DFT results

| compound | space group | case | theory | result |
|---|---|---|---|---|
| LiTa₃Ir₄Sb₄ | I4̄2m, no. 121 | 193Ir Mössbauer effect | r2SCAN meta-GGA | Ir quadrupole splitting -0.59 mm/s; electric field gradient Vzz at Ir -3.45 ×10²¹ V/m²; (Vxx − Vyy)/Vzz at the Ir site 0.84 |
| VPd₆Hg | P4/mmm, no. 123 | - | r2SCAN meta-GGA | Hg NQCC (absolute value) 50.4 MHz; highest ν_NQR(Hg) 25.2 MHz |
| Ba₆NiRh | R3̄, no. 148 | - | r2SCAN meta-GGA | Ni NQCC (absolute value) 1.51 MHz; highest ν_NQR(Ni) 0.756 MHz; electric field gradient Vzz at Rh -0.18 ×10²¹ V/m² |
| PtSTe/PbI₂ vdW heterojunction | - | - | HSE06 with a spin-orbit shift | calculated band gap Eg of PbI₂ 2.450 eV; calculated band gap Eg of PtSTe 1.230 eV |
| CrFeRh₄Ga₂ | P4/mmm, no. 123 | - | r²SCAN with spin–orbit coupling | orbital moment of Cr for c-axis magnetisation 0.029 Bohr magnetons; orbital moment of Fe for c-axis magnetisation 0.057 Bohr magnetons; orbital moment of Rh for c-axis magnetisation 0.007 Bohr magnetons; Cr orbital moment for magnetization along the a axis 0.011 Bohr magnetons; Fe orbital moment for magnetization along the a axis 0.059 Bohr magnetons; Rh orbital moment for magnetization along the a axis 0.010 Bohr magnetons |
| Mg₄AuGa | P4/mmm, no. 123 | 197Au Mössbauer effect | r2SCAN meta-GGA | Au quadrupole splitting 0.14 mm/s |
| Sb₂SiTe₄ | R3̄m, no. 166 | - | r²SCAN+rVV10 | electric field gradient Vzz at Sb 1.01 ×10²¹ V/m²; (Vxx − Vyy)/Vzz at the Sb site 0.00; Sb NQCC (absolute value) 13.2 MHz; highest ν_NQR(Sb) 3.97 MHz |
| SrPtAu | Imma, no. 74 | - | r2SCAN meta-GGA | electric field gradient Vzz at Pt -24.8 ×10²¹ V/m²; (Vxx − Vyy)/Vzz at the Pt site 0.07 |